crystal  space group  case  theory  remark  result
MoCoGe  -  thin (001)-oriented layer, film thickness ~14 Å, plane indexed on the ordered lattice, Zr replacing the outermost Mo atoms  r²SCAN  -  degree of spin polarisation around E_F 8.13 %; largest single-site spin moment (m_max) 1.252 μ_B
VSe5  #63  -  HSE12s  -  degree of spin polarisation around E_F 53.72 %; largest single-site spin moment (m_max) 1.561 μ_B
Fe3Ir(1 0 0) surface  #59  6.0-Å-thick slab  HISS  -  degree of spin polarisation around E_F -25.48 %; largest single-site spin moment (m_max) 3.270 μ_B
FePd5  -  thin (010)-oriented layer, approximately 11 Å thick, with Ni on the outermost Pd sites  HSE06  -  degree of spin polarisation around E_F -38.19 %; largest single-site spin moment (m_max) 3.717 μ_B
Ba3ZrRu2O9  #194  point defect Mo_Ru, 1 out of 4  r2SCAN+rVV10  -  degree of spin polarisation around E_F -47.15 %; net spin magnetisation per cell 1.996 μ_B; largest single-site spin moment (m_max) 0.716 μ_B
MnFe2Co3(1 1 0) surface  #123  8.0-Å-thick slab  GGA-PBEsol  doubtful  degree of spin polarisation around E_F -11.06 %
MnFeBr4  #166  point defect H_i^{0}, 24 atoms per supercell  r²SCAN  -  degree of spin polarisation around E_F -100 %; net spin magnetisation per cell 35 μ_B; largest single-site spin moment (m_max) 4.595 μ_B
MnNi2Zn(1 1 0) surface  #225  4.0-Å-thick slab  GGA-PBEsol  doubtful  degree of spin polarisation around E_F -14.33 %
calcite-type TiBO3  #167  point defect Zr_Ti, 1 out of 8  r²SCAN  doubtful: the run may have ended in a false, metastable or unconverged electronic or spin state  degree of spin polarisation around E_F 96.28 %
CoCu(11-20) surface  #166  5.0-Å-thick slab  r²SCAN  doubtful  degree of spin polarisation around E_F -38.95 %
HfCuSn  #129  point defect Mn_Hf, 1 out of 8  GGA-PBEsol  -  degree of spin polarisation around E_F -0.80 %
Zr2MnRh(1 1 0) surface  #123  9.0-Å-thick slab  GGA-PBEsol  -  degree of spin polarisation around E_F -46.76 %; largest single-site spin moment (m_max) 2.347 μ_B
USb2  P4/nmm  P substituting for Sb (5-fold site), 1 in 16  r²SCAN  -  degree of spin polarisation around E_F -2.54 %; largest single-site spin moment (m_max) 2.179 μ_B
CmPt2  Fd-3m  -  GGA-PBEsol  -  degree of spin polarisation around E_F -13.38 %; largest single-site spin moment (m_max) 6.697 μ_B
Cr3N2  #167  point defect V_Cr^{0}, 40 atoms per supercell  MS1  doubtful: the run may have ended in a false, metastable or unconverged electronic or spin state  degree of spin polarisation around E_F 5.35 %; net spin magnetisation per cell 4.605 μ_B
Sc5IrZn4  P4/mmm  Mn substituting for Sc (site 1 of 3), 1 in 20  r²SCAN  -  degree of spin polarisation around E_F -3.74 %; largest single-site spin moment (m_max) 4.143 μ_B
MnAu3  I4/mmm  (100) surface, 8.0 Å film  r²SCAN  -  degree of spin polarisation around E_F -35.61 %; largest single-site spin moment (m_max) 4.548 μ_B
EuHg3(0001) surface  #194  5.0-Å-thick slab  r²SCAN  not the ground state; doubtful  degree of spin polarisation around E_F 25.37 %
CaFe2Si2(1 0 1) surface  #139  3.6-Å-thick slab  LDA  doubtful  degree of spin polarisation around E_F -13.35 %
Fe2Pd8Au  C2/m  (100) surface, 13.2 Å film  r²SCAN  doubtful  degree of spin polarisation around E_F -44.68 %
BaMnPF  #129  -  r²SCAN  doubtful: the average over energy may be far from the value at the Fermi level itself, and can even change the other way  degree of spin polarisation around E_F -37.70 %
Ce2CuO4  #139  -  r²SCAN  -  degree of spin polarisation around E_F 83.98 %; largest single-site spin moment (m_max) 0.679 μ_B
Sc5Ge3  #69  point defect Mn_Sc (14-fold site), 1 out of 20  HSE06  -  degree of spin polarisation around E_F 32.93 %; net spin magnetisation per cell 8.125 μ_B; largest single-site spin moment (m_max) 4.399 μ_B
FeZn2(0 0 1) surface  #63  4.2-Å-thick slab  r2SCAN+rVV10  -  degree of spin polarisation around E_F -37.99 %; largest single-site spin moment (m_max) 3.074 μ_B
Ti2Ni9Zn  #123  -  GGA-PBEsol  -  degree of spin polarisation around E_F -16.57 %; largest single-site spin moment (m_max) 0.304 μ_B
Ni6ZnSn  #187  point defect Zn_Ni^{0} (site 2 of 2), 24 atoms per supercell  r2SCAN+rVV10  doubtful  degree of spin polarisation around E_F -23.50 %; net spin magnetisation per cell 2.343 μ_B
Ba6Os2N6O  R-3  neutral O interstitial, 30-atom cell  r²SCAN  doubtful: the cells may be in different spin or electronic states, so their differences needn't come from the stated change  degree of spin polarisation around E_F 74.36 %; net spin magnetisation per cell 6 μ_B
DyAg2In  Fm-3m  (110) surface, 4.9 Å film  TASK  -  degree of spin polarisation around E_F -58.19 %; largest single-site spin moment (m_max) 4.544 μ_B
Ruddlesden-Popper Sr3Fe2O6  I4/mmm  Cd substituting for Fe, 1 in 8  r²SCAN  not the ground state; doubtful  degree of spin polarisation around E_F -24.33 %
6H-BaRuO3  P63/mmc  Cu substituting for Ru (site 2 of 2), 1 in 6  r²SCAN  -  degree of spin polarisation around E_F 8.14 %
CaCoTeO6  #149  -  r²SCAN  -  degree of spin polarisation around E_F -85.13 %; largest single-site spin moment (m_max) 0.849 μ_B
RuIr2Co  I4/mmm  -  GGA-PBEsol  doubtful: the cells may be in different spin or electronic states, so their differences needn't come from the stated change  degree of spin polarisation around E_F 0.62 %; largest single-site spin moment (m_max) 0.348 μ_B